First-principles data

1. Ba2ZnWO6 in Fm-3m: r2SCAN density 7.67 g/cm³, energy above competing phases -17 meV/atom, cohesive energy 5.76 eV/atom